Within r2SCAN+D3(BJ), C$_{18}$H$_{10}$Cl$_2$N$_2$O$_4$ in P2$_1$/c, no. 14 is found to have an a-axis length of 12.03 Å, a c of 17.46 Å, a mass per unit volume of 1.802 g/cm³, a mean nearest-neighbour distance of 1.202 Å, an angle β between the conventional lattice vectors a and c of 114.2 degrees and a smallest first-neighbour distance of carbon of 1.080 Å.

Within HSE12s, Pt$_2$Cu$_3$Al$_5$ in P4/mmm, no. 123 (+3.6% axial strain in the [110] direction) is found to have a calculated energy gap of 0.00 eV.

AgInSe$_2$ (AISe) in Amm2, no. 38 was studied in DFT (PBEsol), where its energy relative to the ordered I$\bar{4}$2d structure equals 71.03 meV atom⁻¹.

Nb16AgAu in C2/m was studied in DFT (PBEsol), where its mean atomic volume equals 17.5 Å³/atom.

Within DFT (r2SCAN), AgTePSe in R3m (remark: doubtful: the gap is so narrow that the bands may be inverted) is found to have a m$_h$* (harmonic average over directions) of 0.054 m₀.

Within r2SCAN+rVV10, ordered Mo$_{0.75}$W$_{0.25}$O$_3$ in Cm, no. 8 is found to have a mean atomic volume of 12.3 Å³/atom.

ordered Cd$_{0.25}$Mg$_{0.75}$O in Pmm2, no. 25 was studied in DFT (LDA), where its mean atomic volume equals 12.4 Å³/atom.

brownmillerite-type C2A (under 4 GPa) was studied in SCAN, where its calculated energy gap equals 4.35 eV.

Within DFT (r2SCAN), ordered Bi$_2$Se$_{0.5}$Te$_{2.5}$ in Imm2, no. 44 is found to have an enthalpy of formation of -0.07 eV per atom.

AlCo$_3$ in Pm$\bar{3}$m, no. 221 was studied in v2-sregTM, where its magnetization M equals 1.02 μB/atom.

ZnPbO$_3$ in R32, no. 155 was studied in r2SCAN+rVV10, where its mean atomic volume equals 12.2 Å³/atom.

Ag$_2$CaSiS$_4$ in Pmn2$_1$, no. 31 (+3% (001) biaxial strain) was studied in DFT (r2SCAN), where its median energy of optical transitions equals 6.252 eV, its energy difference ΔE with respect to the unstrained lattice equals 8.881 meV atom⁻¹ and its average in-plane stress (σ$_{xx}$ + σ$_{yy}$)/2 (tensile > 0) equals 2.089 GPa.

V2MoO8 in Cmm2 was studied in DFT (r2SCAN) (remark: doubtful), where its calculated minimum direct band gap equals 1.598 eV.

LaPt$_2$Pb$_2$ in P4/nmm, no. 129 was studied in optB88-vdW (remark: doubtful: it includes the strain energy of another functional's geometry), where its enthalpy of formation equals -0.46 eV per atom.

B2 PdAl in Pm$\bar{3}$m, no. 221 (-0.5% axial strain in the [111] direction) was studied in EAM (force field), where its mean atomic volume equals 16.0 Å³/atom.

Zr$_2$Nb$_2$AlGa in I4mm, no. 107 was studied in DFT (r2SCAN), where its DOS within ~0.4 eV of E$_F$ equals 0.817 states/eV per atom and its energy relative to the ordered P4/nmm structure equals 1.771 meV atom⁻¹.

Within DFT (r2SCAN), Ru$_2$As$_3$Bi in Pm, no. 6 is found to have an enthalpy of formation of -0.25 eV per atom.

Within DFT (r2SCAN), TcPt3O6 in Cmmm is found to have a longest O bond length in the first coordination shell of 2.506 Å.

NiCo$_2$Sn$_2$ in Pmma, no. 51 was studied in DFT (LDA), where its magnetization M equals 0.00 μB/atom.

Within LAK, HfRh in P4/mmm, no. 123 (same cell size and shape as TiRh) is found to have a DOS within ~0.2 eV of E$_F$ of 0.723 states/eV per atom and a mean carrier speed at the Fermi energy of 5.600 10⁵ m/s.

ordered SiS$_{0.5}$Se$_{1.5}$ in C2/m, no. 12 (C2/m chemical order, 50% hetero-pairs) was studied in HLE17, where its average electron effective mass equals 1.15 m₀.

Al2Ga2SSe5 in P-3m1 was studied in HSE06+D3(BJ) (remark: doubtful: it includes the strain energy of another functional's geometry), where its enthalpy of formation equals -0.77 eV per atom.

Within hybrid DFT (HSE06), Ta$_5$C$_3$Sb$_2$ in R$\bar{3}$m, no. 166 is found to have a calculated energy gap of 0.00 eV.

VNb$_2$TiN$_4$ in P3m1, no. 156 was studied in MACE-MPA-0 (machine-learned potential) (remark: without LO-TO splitting), where its maximum zone-center phonon frequency (no LO-TO splitting) equals 557 cm^-1.